First-principles data

According to HSEsol, an atomically thin sheet of Sc₂BiSbTe₆ (Pm) (2 layers) has a calculated electronic band gap of 0.28 eV.
According to r²SCAN, a (100)-oriented surface of SrGeOSe₂ (P2₁2₁2₁) (9.3 Å film) has an electron affinity (EA) of 3.42 eV.